Simulation summary

With PET-OMat-S (machine-learned potential), we obtain for InAl3PSb3 (Pmm2) a minimum optical phonon frequency ω_min at the Γ point (imaginary modes negative) of 42.69 1/cm. With PET-OMAD-S (machine-learned potential), we obtain for stannite Cu2ZnSiS4 (No. 121) a minimum optical phonon frequency ω_min at the Γ point (imaginary modes negative) of 82.65 1/cm. Calculations on Ba2STe (No. 123) with r2SCAN yield a minimum optical phonon frequency ω_min at the Γ point (imaginary modes negative) of 42.77 1/cm. Calculations on V4AgAlC2 (No. 187) with PBEsol yield a minimum optical phonon frequency ω_min at the Γ point (imaginary modes negative) of 86.50 1/cm, a phonon-limited basal-plane resistivity at 300 K of 18.45 μΩ-cm, a ρph(300 K) along c of 59.68 μΩ-cm, an electron-phonon mass enhancement parameter λ of 0.229 and a conduction-electron mean free path at 300 K of 7.443 nm. With PBEsol, we obtain for Zr2CuGe (P4/mmm) (on the lattice of Ti2CuGe) a minimum optical phonon frequency ω_min at the Γ point (imaginary modes negative) of 121.4 1/cm. Calculations on ZrMo2O8 (No. 31) (+1% strain applied along the [010] axis) with r2SCAN yield a minimum optical phonon frequency ω_min at the Γ point (imaginary modes negative) of 32.87 1/cm, a one-third of the trace of the high-frequency dielectric tensor of 3.447 and a n_avg (long-wavelength limit, mean over directions) of 1.857. Calculations on LaZnSi (No. 194) with HSE06 yield a minimum optical phonon frequency ω_min at the Γ point (imaginary modes negative) of 106.3 1/cm. With optB88-vdW, we obtain for HfZrSe2Te2 (No. 164) a minimum optical phonon frequency ω_min at the Γ point (imaginary modes negative) of 12.27 1/cm.